{"formula": "CaY2In9", "sg": "P4/mmm", "case": "Mg substitutional on In (site 1 of 4), 1 in 18", "xc": "DFT-HSE06", "density of states within about 0.4 eV of the Fermi energy [states/eV per atom]": 0.370}
{"formula": "SrPt2Zn3", "sg": "P6/mmm", "case": "neutral O interstitial defect, 36-atom cell", "xc": "DFT-r2SCAN", "density of states within about 0.4 eV of the Fermi energy [states/eV per atom]": 0.316}
{"formula": "RbMnVBr6", "sg": "P312", "xc": "DFT (LDA)", "density of states within about 0.4 eV of the Fermi energy [states/eV per atom]": 0.484, "spin polarisation in the vicinity of the Fermi level [%]": 100, "largest on-site spin moment [μB]": 4.511}
{"formula": "alpha′-Ag3In", "case": "Al substitutional on Ag, 1 in 24", "xc": "DFT-HSE06", "density of states within about 0.4 eV of the Fermi energy [states/eV per atom]": 0.256}
{"formula": "Mn2FeSn3", "sg": "Cmmm", "xc": "r2SCAN+rVV10", "density of states within about 0.4 eV of the Fermi energy [states/eV per atom]": 0.547, "spin polarisation in the vicinity of the Fermi level [%]": -11.18, "largest on-site spin moment [μB]": 3.433}
{"formula": "ScNbFeGe2", "sg": "C2/m", "xc": "DFT-PBEsol", "remark": "doubtful: the average over energy may be far from the value at the Fermi level itself, and can even change the other way", "density of states within about 0.4 eV of the Fermi energy [states/eV per atom]": 0.726}
{"formula": "Ge7Si2C3", "sg": "Cm", "case": "neutral Ge vacancy (site 1 of 7), 36-atom cell", "xc": "GAM", "density of states within about 0.4 eV of the Fermi energy [states/eV per atom]": 0.092}
{"formula": "ZrAgCu", "sg": "P-6m2", "case": "neutral C interstitial defect, 36-atom cell", "xc": "DFT-HSE06", "density of states within about 0.4 eV of the Fermi energy [states/eV per atom]": 0.492}